First-principles data

[r2SCAN+rVV10] a free-standing (100) film of 6 cation layers cut from monoclinic (P21/c) ZrO2, with 2 × (O replaced by NH) on each face per 28 Å² cell (remark: not checked against measurements): effective coordination number in cation layer 1 (counted from the surface, mean of both faces) = 5.7, effective coordination number in cation layer 2 (counted from the surface, mean of both faces) = 6.6, effective coordination number in cation layer 3 (counted from the surface, mean of both faces) = 6.7
[r2SCAN+rVV10] fluorinated α-Al₂O₃(0001) (15.3 bridging F/nm²) after adsorption of 5.8 HF/nm², surface area of 1.37 nm² per cell (remark: a rebuilt layer, which a real surface needn't reach; from a provisional projection): mean ICOHP of the intact back bonds to Al before the modification (lifted surface O bonded to 2 H of the added atoms) = -4.21 eV, mean ICOHP of the intact back bonds to Al after the modification (lifted surface O bonded to 2 H of the added atoms) = -5.41 eV
[r2SCAN+rVV10] 4-atom Mo cluster on the β-Si₃N₄(10-10) surface with NH₂ and NH groups at 4.5 and 4.5 per nm², respectively, lowest-energy 3D or upright configuration (remark: may include a change of the surface itself): shortest Mo-Mo distance within the cluster = 2.20 Å, shortest distance to a surface N atom = 2.22 Å, net Bader charge on the cluster = 0.13 e, net Hirshfeld spin moment on the cluster = 0.0 μB, adhesion energy against the free cluster frozen in this shape (positive if bound) = 4.06 eV
[LAK on r2SCAN geometries] amorphous phase of In-Ga-Zn-O with 3:1:2 cation stoichiometry, In atom (bonded to 6 O; 3.53 Å from the defect) at interstitial H (charge -1; as H on metal; nearest metals Zn at 1.7 Å, In at 1.9 Å, In at 2.8 Å, Zn at 3.0 Å and Zn at 3.2 Å) (remark: such values missed their lab check, which had only other elements; a learned potential made the glass; usually not the lowest form at this charge; includes a lasting rearrangement of the glass): quadrupole coupling C_Q of ¹¹⁵In = 83 MHz
[HSE06 on r2SCAN+rVV10 geometries] wurtzite AlN doped with 8.33% Sc on the cation sites, (0001) epitaxial film, -2% biaxial strain, alloy modeled by one Al₄₄Sc₄N₄₈ SQS, polarization reversal of 48 formula units along the lowest path found without constraints: calculated band gap (at the transition state) = 5.1 eV
[DFT (LDA)] tetragonal polymorph of Hf₀.₅Zr₀.₅O₂ (P42/nmc) with 6.25% of its cation sites taken by La and 6.25% by P, cell and ions relaxed to zero stress, single Hf₁₄Zr₁₄La₂P₂O₆₄ SQS cell (remark: not checked against measurements; the tetragonal cell is distorted, and is tetragonal only on average): shortest edge of the pseudocubic cell = 5.054 Å, middle edge of the pseudocubic cell = 5.080 Å, longest edge of the pseudocubic cell = 5.144 Å
[PBEsol (partly with r2SCAN force constants) + T-matrix and Boltzmann transport] 3C-SiC in F-43m, Sc on C's site, charge +3, Sc relaxed off the site, like an interstitial beside a vacancy, no free-carrier scattering, 1e20 defects/cm³ (remark: the same calculation in r2SCAN missed its lab check on dopants that give free carriers; from a small supercell, whose images affect the defect strongly): lattice thermal conductivity at 300 K (with only the defect's mass change) = 298 W/(m K)
[r2SCAN+rVV10//rev-vdW-DF2] reaction SiCl3N(CH3)2* → SiCl2N(CH3)2* + Cl* on Si-terminated ZrSi2(021) (axes c < a < b) (remark: not checked against measurements): reaction energy (each species adsorbed separately) = -1.51 eV
[rev-vdW-DF2//r2SCAN+rVV10] Zr(NMe2)4 adsorbed on amorphous SiO2 with 4.1 Si-CH3 per nm², coverage 0.69 per nm², intact (remark: not checked against measurements; one small patch, and a learned potential made the glass): adsorption energy (negative if bound) = -0.76 eV
[r2SCAN ΔSCF] zinc-blende SiGe in F-43m, no. 216, Ir_{Si} defect, an ordered alloy, charge +1, atom: Ge with 1 Ir at 2.39 Å and 3 Si at 2.42 Å, 2.4 Å from the defect (remark: such values missed their lab check; one k-point can split like atoms by about 0.3 eV): core-level Ge 2p binding-energy shift (relative to the perfect crystal) = 0.23 eV, initial-state part of the Ge 2p shift (relative to the perfect crystal) = 0.29 eV, final-state (screening) part of the Ge 2p shift (relative to the perfect crystal) = -0.06 eV
[ωB97M-V//ωB97X-D3(BJ)] vapor-phase conversion of MoOCl₄ and CH₃ into MoOCl₃ and CH₃Cl by an abstraction mechanism (remark: this method missed its lab check on activation energies): activation enthalpy at 298 K (from separated reactants, doublet path) = -3.4 kJ/mol
[LAK on r2SCAN geometries] amorphous In-Zn oxide (In:Zn = 1:1), Zn atom (bonded to 4 O; 2.49 Å from the defect) at interstitial H (charge -1; as a hydroxyl; nearest metals Zn at 2.4 Å, Zn at 2.5 Å, In at 2.5 Å, In at 2.6 Å and In at 2.7 Å) (remark: such values missed their lab check; a learned potential made the glass; it may ionize in a larger cell; metals trap two of the electrons, and in HSE06 such forms are almost never as stable as charge +1; includes a lasting rearrangement of the glass): quadrupole coupling C_Q of ⁶⁷Zn = 51.7 MHz
[LAK on r2SCAN geometries] amorphous In-Ga oxide (In:Ga = 1:1), In atom (bonded to 7 O; to 6 O without the defect; 3.91 Å from the defect) at an O vacancy (charge +2; the missing O was bonded to 3 In and 1 Ga; nearest metals Ga at 2.0 Å, In at 2.3 Å, In at 2.5 Å, In at 2.7 Å and In at 3.3 Å) (remark: such values missed their lab check, which had only other elements; a learned potential made the glass): quadrupole coupling C_Q of ¹¹⁵In = -186 MHz
[r2SCAN+rVV10] shorted MFM stack of CoAl(110)/o-ZrO₂(001) (Pca21)/CoAl(110), film thickness 8 cation planes, CsCl-type CoAl electrodes strained to the film, sharp interfaces, single domain, cubic fluorite reference for P, plane index increasing in the direction of P (remark: not checked against measurements; the electrode is strained by up to 6.5%): density of states at the Fermi level in cation plane 1 = 0.033 per eV per cation, density of states at the Fermi level in cation plane 2 = 0.0023 per eV per cation, density of states at the Fermi level in cation plane 3 = 0.00011 per eV per cation, density of states at the Fermi level in cation plane 4 = 8.9e-06 per eV per cation, density of states at the Fermi level in cation plane 5 = 2.1e-05 per eV per cation, density of states at the Fermi level in cation plane 6 = 0.00033 per eV per cation
[LAK with a full core hole on r2SCAN geometries] amorphous phase of In-Ga-Zn-O with 5:1:3 cation stoichiometry, mean spectrum of 8 random O atoms, sample 3, generated by quenching, no defect introduced, smeared by 1 eV, energy axis anchored to the peak position measured for ZnO (remark: not checked against measurements; a learned potential made the glass): peak cross-section of the O K-edge absorption (the only peak) = 0.91 Mb
[HSE06 on r2SCAN geometries] amorphous In-Ga-Zn oxide (In:Ga:Zn = 1:4:1), O atom (bonded to 1 In, 1 Ga and 2 Zn at 1.87 to 2.17 Å), defect-free, quenched sample 2 (remark: such values missed their lab check; a learned potential made the glass): quadrupole coupling C_Q of ¹⁷O = -3.71 MHz
[rev-vdW-DF2] *CH₃O → *CH₃ + *O over Ir(211) (remark: this method missed its lab check): activation barrier from the adsorbed reactant = 1.45 eV
[HSE06 ΔSCF on r2SCAN geometries] anatase titanium dioxide in I4₁/amd, no. 141, (V_{O}–V_{Ti}) defect complex, charge -2, atom: O with 2 Ti at 1.82 Å, 2.0 Å from the defect (remark: such values missed their lab check; HSE06 may give another structure): core-level O 1s binding-energy shift (relative to the perfect crystal) = -0.65 eV
[DFT (r2SCAN)] melt-quenched amorphous InGaZnO₄ (quench rate 270 K/ps), Ga atom (bonded to 4 O; 3.55 Å from the defect) at interstitial H (charge +1; as a hydroxyl; nearest metals Ga at 2.4 Å, Zn at 2.5 Å, Zn at 2.6 Å, In at 2.9 Å and Zn at 2.9 Å) (remark: such values missed their lab check; a learned potential made the glass; includes a lasting rearrangement of the glass): quadrupole coupling C_Q of ⁷¹Ga = 7.9 MHz, field-gradient asymmetry η = 0.68
[transition-state theory with Eckart tunneling on r2SCAN-D4//ωB97X-D3(BJ)] oxidative addition Rh(acac)(cod)(g) + H₂(g) → RhH₂(acac)(cod)(g), acac: acetylacetonate, cod: 1,5-cyclooctadiene (remark: the same calculation in ωB97M-V missed its lab check on rates; may be far slower at low pressure): log10 of the rate constant in cm³ molecule⁻¹ s⁻¹ (100 °C, high-pressure limit) = -21.8, log10 of the rate constant in cm³ molecule⁻¹ s⁻¹ (200 °C, high-pressure limit) = -19.7, log10 of the rate constant in cm³ molecule⁻¹ s⁻¹ (300 °C, high-pressure limit) = -18.3, log10 of the rate constant in cm³ molecule⁻¹ s⁻¹ (400 °C, high-pressure limit) = -17.4
[HSE06 on r2SCAN+rVV10 geometries] polar Pca2₁ phase of HfO₂ with 3.12 cat.% La and 3.12 cat.% Nb, cell relaxed to zero stress, single Hf₃₀LaNbO₆₄ SQS, lowest-energy polarization inversion path found with no imposed uniformity, 32 f.u.: calculated band gap (at the transition state) = 4.6 eV
[ωB97M-V//ωB97X-D3(BJ)] gas-phase dissociative ionization e⁻ + Ru(CO)3(py) → Ru(CO)3 + pyridine⁺ + 2 e⁻, py: pyridine (remark: not checked against measurements): thermochemical threshold energy at 0 K = 10.65 eV
[optB88-vdW//r2SCAN+rVV10] clean Cu(111) surface, reaction [C2H5S]* + Hf(NMe2)4 → NMe2* + [C2H5S]Hf(NMe2)3 (Hf(NMe2)4 = tetrakis(dimethylamido)hafnium) at a full inhibitor layer of ethanethiol (bound by EtSH → C2H5S* + ½ H2; 6.1 per nm²), less one molecule per cell,, A = 1.48 nm² per cell (remark: not checked against measurements): reaction energy (from the separated reactants to the separated products) = 1.13 eV
[rev-vdW-DF2 on r2SCAN+rVV10 geometries] P-doped amorphous SiO2 (PSG) with eight Si atoms for every P atom (simulation cell Si₃₂P₄O₇₄), one He atom (remark: not checked against measurements; the glass is a bond-switching model): solution energy at the lowest site (from the free gas, negative if bound, median over 5 cells) = -0.06 eV
[hybrid DFT (HSE06)] monoclinic hafnium oxide in P2₁/c, no. 14, Ni_{Hf} defect, charge -2, spin 1, about C1 symmetry, nucleus: O with 2 Hf at 2.00 to 2.06 Å and 1 Ni at 2.09 Å, 2.09 Å from the atom with the most spin: net p spin on the atom (in its PAW sphere) = 0.028 electrons
[HSE06 on r2SCAN+rVV10 geometries] a 4-layer stack of MoSi2N4 in AbBcBbA BcCaCcB CaAbAaC AbBcBbA stacking, sites lettered from the bottom, anions in capitals (remark: not checked against measurements): valence band maximum relative to the vacuum above (at Γ) = -5.480 eV, share of the valence band maximum on layer 1 from the bottom = 89 %, share of the valence band maximum on layer 2 from the bottom = 10 %, share of the valence band maximum on layer 3 from the bottom = 0.00 %, share of the valence band maximum on layer 4 from the bottom = 0.00 %, conduction band minimum relative to the vacuum above (at K) = -3.492 eV
[DFT (r2SCAN)] amorphous In-Ga-Zn oxide (In:Ga:Zn = 2:1:2), Zn atom (bonded to 4 O; 4.00 Å from the defect) at an O vacancy (charge +2; the missing O was bonded to 2 In and 1 Zn; nearest metals In at 2.1 Å, In at 2.4 Å, Zn at 2.7 Å, Ga at 3.1 Å and Zn at 3.4 Å) (remark: such values missed their lab check; a learned potential made the glass): quadrupole coupling C_Q of ⁶⁷Zn = 27.1 MHz, field-gradient asymmetry η = 0.52
[r2SCAN+rVV10] wurtzite Al0.83Sc0.17N with Y on 4.17% of the cation sites, stress-free, one quasi-random Al38Sc8Y2N48 cell, lowest unconstrained path found for polarization reversal in 48 formula units: volume per cation site (at the transition state) = 22.80 Å³, c/a ratio (at the transition state) = 1.576, calculated band gap (at the transition state) = 3.6 eV
[r2SCAN ΔSCF on r2SCAN+rVV10 geometries] bare TiN(100), C atom (in C5H2F5O2; bonded to 2 F and C) of reacted hexafluoroacetylacetone (enol) (split into C5H2F5O2 (on Ti) and F (on Ti)), coverage 0.86 per nm² (remark: its lab check passed, but had no case like this; other products may be lower): core-level C 1s binding energy (from the Fermi level, calibrated to one measured line) = 288.75 eV
[scalar-relativistic PBE0] neutral Pd atom interacting with a neutral Pt atom in vacuum, lowest electronic state found, relative to the separated-atom limit (remark: not checked against measurements): interaction energy (0.9 Å apart) = 431.2 eV, interaction energy (1 Å apart) = 263.7 eV
[ωB97M-V/SMD//B3LYP-D4 with no outer waters] aqueous conversion of [Ca(SO4)(H2O)5] (distorted pentagonal bipyramidal, singlet, ligand bound by 2 sulfuryl O) to [Ca(SO4)(H2O)7] (square antiprismatic, singlet, ligand bound by 1 sulfuryl O), balanced by liquid water; ligand, in any protonation state: sulfate (remark: not checked against measurements): standard Gibbs energy change at 25 °C = 12.7 kJ/mol
[RPBE//r2SCAN+rVV10] fluorinated monoclinic HfO₂(-111) surface at a F coverage of 18.3 nm⁻², reaction Hf* + 4 F* + 2 H2(g) → Hf vacancy + HfH2F2(g) + 2 HF(g) at a top Hf atom (originally bonded to already come out onto the surface, 6.3 Å from its site, and has 6 F), rebuilt surface structure, A_cell = 1.31 nm² (remark: r2SCAN+rVV10 missed its lab check on which materials etch; the surface has many rebuilt forms, and lower ones may exist; the surface is metastable, as it has a lower form): overall reaction energy per atom removed = 5.21 eV